First-principles data

Calculations on MnAuO₃ [P2₁/m, #11] with vdW-DF-cx (remark: not the ground state; doubtful: the moment doesn't fit the electron count, so bands are partly filled on this k-mesh) yield a theoretical HOMO-LUMO energy gap ΔEHL of 0.000 eV.